DFT results

With RPBE, we obtain for a (001)-oriented surface of ScAlO₃ (scandium orthoaluminate) [C2/m, #12] (6.4 Å thin film) a computed lowest direct bandgap of 3.967 eV.
Calculations on a neutral Mn vacancy defect (Vac_Mn) in NaMnO₂ (sodium manganese(III) oxide) [P1̄, #2] (32-atom supercell) with PBEsol+U yield a net magnetic moment of the simulation cell (spin only) of 5 Bohr magnetons and a maximum atom-resolved spin moment of 3.759 Bohr magnetons.
With GGA-PBEsol, we obtain for Ga₃BNP₃ [Amm2, #38] a cell volume per atom of 15.5 Å³/atom.
Calculations on Be2YTaSi2 [P-3m1] with PET-OMat-S (machine-learned potential) yield an incompressibility of 133 GPa.